Computed values

Within HSE, Ba2SrCaTe4 (P2/m) (remark: doubtful) is found to have a m_e* of 0.36 m0. Within TASK, S5 Se1 Sn2 Zr1 (Cm, monoclinic) (remark: doubtful) is found to have a m_e* of 1.00 m0. Within rev-vdW-DF2, Al2 O11 Si2 Sn2 (P-1, triclinic) is found to have a m_e* of 0.50 m0. ordered ZnSe0.4Te0.6 (Imm2, orthorhombic) was studied in GGA-PBEsol, where its m_e* equals 0.08 m0. Within r²SCAN, F1 H5 K3 Sc1 (P1, triclinic) is found to have a m_e* of 1.15 m0. Within v2-sregTM, Mn2 S6 Sn1 (C2/m, monoclinic) (remark: doubtful: the gap is so narrow that the bands may be inverted) is found to have a m_e* of 0.87 m0. Within MS0, a two-dimensional (2D) nanosheet of At1 N1 Th1 (P4/nmm, tetragonal) (2-layer slab) is found to have a m_e* of 0.54 m0. La1 O6 Sc3 (R3, rhombohedral) was studied in r²SCAN (remark: doubtful), where its m_e* equals 3.83 m0. Within GGA-PBEsol, Cl6 Lu1 Na3 (R-3, rhombohedral) is found to have a m_e* of 0.41 m0. Ca2 O7 V2 (C2/m, monoclinic) was studied in r2SCAN+D3(BJ) (remark: doubtful), where its m_e* equals 2.07 m0. Within BEEF-vdW, La2H4BrCl (P2/m) is found to have a m_e* of 4.54 m0. Within r²SCAN, Ba6 Bi2 K3 O3 Sb1 (C2/m, monoclinic) is found to have a m_e* of 0.16 m0. Within LDA, Cl2 O6 P2 Te1 (P-3, trigonal) is found to have a m_e* of 2.11 m0. Within LDA, a two-dimensional (2D) nanosheet of At2 Br1 (C2, monoclinic) (2-layer slab) is found to have a m_e* of 0.55 m0. A sheet of PtS2 (R-3m) (3 layers) was studied in TASK (remark: doubtful), where its m_e* equals 0.40 m0. A two-dimensional (2D) nanosheet of ordered W0.2Mo0.8S2 (Cm, monoclinic) (1L nanosheet) was studied in r²SCAN, where its m_e* equals 0.42 m0. B2 Mg1 S4 (I4/m, tetragonal) was studied in PBEsol+D3(BJ), where its m_e* equals 0.68 m0. Within BEEF-vdW, half-Heusler TiRhSb is found to have a m_e* of 0.65 m0. Within HLE17, Ba1 Ca1 Pb1 Se4 Sr1 (P2/m, monoclinic) (remark: doubtful) is found to have a m_e* of 0.58 m0. Within GGA-PBEsol, Ag2 Br2 Cl3 Cs3 (I4/mmm, tetragonal) is found to have a m_e* of 0.31 m0. A sheet of NiO2 (P63mc) (2 layers) was studied in optPBE-vdW, where its m_e* equals 0.92 m0. SrHOBr (P63mc) was studied in WC, where its m_e* equals 0.35 m0. P2 Pd1 S6 (C2, monoclinic) was studied in HSE06+D3, where its m_e* equals 0.74 m0. Pb1 S1 Se1 Sn1 (P21/m, monoclinic) was studied in LDA (remark: doubtful), where its m_e* equals 0.12 m0.